[ωB97M-V//r2SCAN+rVV10] F-terminated β-Ga₂O₃(010) (11.6 F/nm²), ligand transfer F* + HI → I* + HF, which hands I to a top Ga atom (originally bonded to 3 F and 2 O), 1.37 nm² cell (remark: r2SCAN+rVV10 missed its lab check on barriers; a higher saddle may lie on the way; the saddle covers only a later part of the step; the saddle may be that of another motion; the surface is metastable, as it has a lower form): activation barrier (from the start of the path) = 0.06 eV, transition-state energy (relative to the separated reactants) = -0.71 eV
[r2SCAN+rVV10] SiO₂ in a low-density amorphous state, one triplet O2 molecule (remark: not checked against measurements; the glass is a bond-switching model; the search can miss sites where the gas takes an electron or reacts): solution energy at the lowest site (from the free gas, negative if bound, median over 5 cells) = -0.27 eV, solution energy at the lowest site with zero-point energy (from the free gas, negative if bound, median over 5 cells) = -0.25 eV
[LAK ΔSCF on r2SCAN geometries] amorphous Ta₂O₅ sandwiched between TiN(001) electrodes, O atom (bonded to 2 Ta at 1.80 to 2.13 Å with an angle of 145°; 3.7 Å into the amorphous Ta2O5 from the electrode's outer plane) in a stack (remark: atoms' shifts narrowly missed their lab check; one small model of the interface; the oxide's binding energies are probably too high): core-level O 1s binding energy (from the Fermi level, calibrated to one measured line) = 530.74 eV
[r2SCAN+rVV10] S substituting for Si at the coincidence interface of Pnma NiSi(010) with two sheets of graphene, most stable site, one solute atom per 1.13 nm², matched at 4:21 surface cells, rotated by 12.6°, graphene strained by 2.4% and 1% (remark: an idealized interface, with no sites tried inside the graphene): shortest S-Ni distance from the solute = 2.17 Å, shortest S-Si distance from the solute = 2.89 Å, Bader charge of the S solute = -0.61 e, Voronoi volume of the S solute = 19.3 Å³
[transition-state theory on rev-vdW-DF2//r2SCAN+rVV10] H-terminated Si(001)-(2×1) except at the reaction site, reaction SiHCl3(g) → SiHCl2* + Cl* (dissociative adsorption; SiHCl2 goes to the As atom and Cl to the Si atom) at the two atoms of one dimer (bare Si and bare As), 2.36 nm² cell (remark: r2SCAN+rVV10 missed its lab check on barriers): log10 of the rate constant of crossing the barrier in s⁻¹ (from the adsorbed state, 800 °C) = 8.1
[optB88-vdW//rev-vdW-DF2] the reaction Ti(C6H6)2* → Ti(C6H6)* + C6H6* on Si-terminated C54-TiSi2(111) precovered with 17.6 Si per nm², 1.82 nm² cell (remark: the same calculation in rev-vdW-DF2 missed its lab check on clean surfaces' barriers; the surface itself rearranges; the layer rearranges into a lower form than its reference; an adsorbed state may be short-lived; the layer is metastable; DFT didn't follow the whole path): reverse activation barrier from the separately adsorbed products = 2.32 eV
[RPBE//rev-vdW-DF2] dissociation of adsorbed CH₂OH into adsorbed HCHO and H on Mo(321): activation barrier from the adsorbed reactant = 0.66 eV
[r2SCAN meta-GGA] Pbcn-phase HfO₂, stress-free: calculated band gap = 5.34 eV
[r2SCAN meta-GGA] amorphous-phase InGaZnO₄, O atom (bonded to 2 In, 1 Ga and 1 Zn; 3.93 Å from the defect) at an O vacancy (charge 0; the missing O was bonded to 1 In and 2 Ga; nearest metals Ga at 1.6 Å, Ga at 1.8 Å, In at 2.3 Å, Zn at 2.9 Å and Zn at 3.0 Å) (remark: not checked against measurements; a learned potential made the glass; with the core hole its sign may differ): initial-state O 1s binding-energy shift (relative to its element's mean in the defect-free film) = 0.05 eV, initial-state O 1s binding-energy shift (relative to the same atom without the defect) = 0.04 eV
[HSE06 ΔSCF on r2SCAN+rVV10 geometries] bare alpha-Al₂O₃ (0001), N atom (bonded to N and C) of intact adsorbed benzotriazole, coverage 0.73 per nm² (remark: not checked against measurements; less sure, as electrons probably drifted into a level that the hole pulls down): core-level N 1s binding-energy shift (relative to N bonded to N and C in gaseous benzotriazole) = -0.18 eV
[ωB97M-V/SMD//B3LYP-D4] SiGe cluster model Si(GeH₃)(SiH₃)(OH)-H undergoing Si-H oxidation by H₂O₂ in water, 3 further explicit waters, etchant at 1 mol/L, multistep oxidation (remark: this method missed its lab check; in ωB97M-V/SMD it lies below a neighboring minimum, so is no barrier from that side): Gibbs energy of the first transition state relative to the separated reactants (Si-O forms and H transfer, 25 °C) = 71.0 kJ/mol
[optB88-vdW//rev-vdW-DF2] I atom transfer from adsorbed AlClI to the Al-terminated Al₃Ta(110) surface, leaving AlCl* (remark: this method puts whole depositions too far uphill): reaction energy (each species adsorbed separately) = 0.39 eV
[r2SCAN with semicore states] amorphous In-Ga-Zn oxide (In:Ga:Zn = 3:1:2), O atom (bonded to 3 In and 1 Ga at 1.89 to 2.37 Å), defect-free, quenched sample 7 (remark: such values missed their lab check; a learned potential made the glass): quadrupole coupling C_Q of ¹⁷O = 4.64 MHz
[harmonic transition-state theory on optB88-vdW//rev-vdW-DF2] dissociation of adsorbed SiCl₂F into SiClF* and Cl* on Si-terminated t-WSi₂(112) (tetragonal) (remark: the same calculation in rev-vdW-DF2 missed its lab check on barriers; the saddle has no imaginary mode on a rigid slab; the surface itself rearranges): log10 of the forward rate constant in s⁻¹ (200 °C) = 9.7, log10 of the forward rate constant in s⁻¹ (300 °C) = 10.2, log10 of the forward rate constant in s⁻¹ (400 °C) = 10.5, log10 of the backward rate constant in s⁻¹ (300 °C, per site at unit coverages) = 8.0
[HSE06 hybrid DFT] beta-Si3N4 in P63/m, N on Si's site, charge -2, spin 1/2, about C1 symmetry, nucleus: N with 2 N at 1.42 to 1.43 Å, part of the defect and with the most spin: net p spin on the atom (in its PAW sphere) = 0.479 electrons
[PBEsol ΔSCF on r2SCAN+rVV10 geometries] OH- and H-passivated Si(100)-2×1 (one of each per dimer, OH lining one side of the row and H the other), C atom (in C6H10; bonded to 3 H and C; one of 2 alike) of reacted 3-hexyne (inserted into a surface Si-Si bond), coverage 0.85 per nm² (remark: not checked against measurements; other products may be lower): core-level C 1s binding-energy shift (relative to C bonded to 3 H and C in gaseous hexyne) = -1.22 eV
[r2SCAN+rVV10] ZnF₂(110) with a single ZnF₂ unit added, reaction Zn(CH3)2* → Zn(CH3)2(g) at the added Zn atom (originally bonded to 5 F), 1.65 nm² cell (remark: not checked against measurements; a state may be metastable): desorption energy of the etch product = 1.07 eV
[r2SCAN meta-GGA] SiC (carborundum) in P6₃mc, single Shockley stacking fault (3,1) on (0001), 4H polytype, Zhdanov numbers counted towards the Si face, with 10×10²⁰ free holes per cm³: expansion normal to the fault = 0.00 Å
[transition-state theory on rev-vdW-DF2//r2SCAN+rVV10] bare ruthenium(0001), reaction RuO4 → RuO3* + O* at a full inhibitor layer of 2,2,6,6-tetramethyl-3,5-heptanedione (enol) (bound by Hthd → C11H19O2* + ½ H2; 1.9 per nm²), 1.57 nm² cell, gas at 10 Pa (remark: not checked against measurements; from a constrained structure, not a true saddle; other bonds change too; the inhibitors move aside, over an unknown barrier; the top may be a constrained point on the way into the layer; with estimated vibrations): log10 of the reverse rate constant in s⁻¹ (250 °C) = -29.5
[r2SCAN-D4//ωB97X-D3(BJ)] dissociative electron attachment to gas-phase CF₃CH=CHF forming CF₃CCHF⁻ + H, parent molecule: (E)-1,3,3,3-tetrafluoropropene (remark: not checked against measurements): thermochemical threshold energy at 0 K = 2.26 eV
[r2SCAN+rVV10] Hf₀.₅Zr₀.₅O₂:Ba (Pca2₁, 3.12% cation-site substitution, 1.56% of O sites vacant for charge balance), (111) film at -3% biaxial strain, one quasi-random Zr16Hf15BaO63 cell: effective coordination number of Ba = 6.9, mean bond length of Ba = 2.570 Å, effective coordination number of Hf = 6.6, mean bond length of Hf = 2.106 Å, effective coordination number of Zr = 6.6, mean bond length of Zr = 2.123 Å
[DFT-LDA] zinc blende GaN co-doped with 4.17% Mg and 4.17% Hf on the cation sites, stress-free, one quasi-random Ga44Mg2Hf2N48 cell (remark: not checked against measurements): energy relative to the wurtzite phase = 24.5 meV per formula unit
[r2SCAN with an RPA correction] CdSe in F-43m, intrinsic stacking fault on (111): fault energy = -4.1 mJ/m²
[ωB97M(2)//PBE0-D3(BJ)] the gas-phase reaction Co(SiH3)(CO)4 → Co(SiH3)(CO)3 + CO (remark: this method missed its lab check): bond dissociation enthalpy at 298 K = 166.7 kJ/mol